Computed values

At the r2SCAN level, polar orthorhombic (Pca21) Hf0.5Zr0.5O2 with Gd on 6.25% of the cation sites and compensating vacancies on 1.56% of the O sites ((111) film at -3% biaxial strain, one quasi-random Hf15Zr15Gd2O63 cell, uniform polarization reversal with the polar and spacer layers swapping roles) (remark: not checked against measurements) shows a switching barrier of 34.7 meV per formula unit, an energy of the reversed state relative to the start, with the dopants left in place of 22.1 meV per formula unit and a spontaneous polarization (half the charge switched along c) of 51.2 μC/cm².
At the LDA level, polar orthorhombic (Pca21) ZrO2 with Y on 6.25% of the cation sites and compensating vacancies on 1.56% of the O sites ((111) film at 0% biaxial strain, one quasi-random Zr30Y2O63 cell, uniform polarization reversal with oxygen crossing the cation planes, through Pbcm) (remark: not checked against measurements) shows a switching barrier of 137.3 meV per formula unit, an energy of the reversed state relative to the start, with the dopants left in place of 2.2 meV per formula unit and a spontaneous polarization (half the charge switched along c) of 66.8 μC/cm².
According to HSE06 on r²SCAN+rVV10 geometries, Pca2₁ HfO2 with Zr on 75% of cation sites, the dopants filling neighbouring cation planes one after another along a (lowest unconstrained ferroelectric switching pathway identified for 32 f.u., Zr24Hf8O64 supercell, zero external stress) (remark: not checked against measurements) has a switching barrier of 48.3 meV per formula unit.
At the LDA level, polar orthorhombic ZrO2 (space group Pca2₁) ((111) orientation, -3% biaxial strain, uniform P reversal, +P → tetragonal → -P) (remark: not checked against measurements; the tetragonal structure is distorted) shows a switching barrier of 22.8 meV per formula unit and a spontaneous polarization (half the charge switched along c) of 62.5 μC/cm².
At the PBEsol level, wz-AlN with O impurities on 12.5% of anion lattice sites, compensated by vacancies on 4.17% of cation lattice sites (lowest unconstrained ferroelectric switching pathway identified for 48 f.u., Al46N42O6 supercell, zero external stress) (remark: not checked against measurements) shows a switching barrier of 76.7 meV per formula unit.
At the HSE06 on r²SCAN+rVV10 geometries level, wurtzite AlN with B on 16.7% of the cation sites, with the dopants filling adjacent basal planes in turn (stress-free, Al40B8N48 cell, uniform polarization reversal through the layered hexagonal structure) (remark: not checked against measurements) shows a switching barrier of 366.2 meV per formula unit.
According to HSE06 on r²SCAN+rVV10 geometries, polar o-Hf0.5Zr0.5O2 with 6.25% of the cations replaced by Y and 1.56% of the O sites left vacant as compensation (film orientation (001), biaxial strain +1%, one Hf15Zr15Y2O63 SQS, switching path: uniform, polar ↔ spacer layer swap) (remark: not checked against measurements; may be too low, as this method's own top may lie elsewhere) has a switching barrier of 21.8 meV per formula unit.
According to r2SCAN, polar orthorhombic (Pca21) ZrO2 with Y on 6.25% of the cation sites and Nb on 6.25% of the cation sites (stress-free, one quasi-random Zr28Y2Nb2O64 cell, uniform polarization reversal with the polar and spacer layers swapping roles) (remark: not checked against measurements) has a switching barrier of 31.1 meV per formula unit, an energy of the reversed state relative to the start, with the dopants left in place of -1.5 meV per formula unit and a spontaneous polarization (half the charge switched along c) of 51.0 μC/cm².